Computed values

Formula  Case  Functional  Remark  0/-1 CTL relative to the GaN VBM [eV]  -1/-2 CTL relative to the GaN VBM [eV]
•N≡Ga3 dangling bond with an added F, near the interface of SiO₂ on polar-face GaN  interface 2 (SiO₂ on N-polar GaN(0001̄)), 1.0 Å into the GaN  TASK  one site in one model; a lower structure may be missing; the passivant doesn't stay bonded at the defect; the defect moves or rebonds away from this site; the same calculation in HSE06 missed its lab check  1.27  1.79